* monoclinic IrNiGe2 (P21/c, No. 14), biaxially strained by -0.75% in the (001) plane: DFT-r2SCAN lattice parameter a 6.799 Å, b 6.071 Å, c 5.564 Å, volumetric mass density 11.46 g/cm³, nearest-neighbor distance averaged over all atoms 2.394 Å, shortest bond length from Ge to its first coordination sphere 2.357 Å
* Pb5Ge2Sn3 (Imm2): DFT-r2SCAN lattice parameter a 4.623 Å, b 4.651 Å, c 33.37 Å, volumetric mass density 7.115 g/cm³, nearest-neighbor distance averaged over all atoms 2.818 Å, shortest bond length from Sn to its first coordination sphere 2.729 Å
* monoclinic Sn4CuAg4Au (Pm, No. 6), biaxially strained by -2% in the (001) plane: DFT-PBEsol lattice parameter a 5.803 Å, b 4.530 Å, c 7.850 Å, volumetric mass density 9.454 g/cm³, nearest-neighbor distance averaged over all atoms 2.760 Å, shortest bond length from Au to its first coordination sphere 2.772 Å
* monoclinic NbRb2Br2I4 (C2/m, No. 12): DFT-r2SCAN lattice parameter a 10.42 Å, b 11.77 Å, c 7.767 Å, volumetric mass density 4.373 g/cm³, nearest-neighbor distance averaged over all atoms 2.917 Å, β (conventional cell) 132.1 deg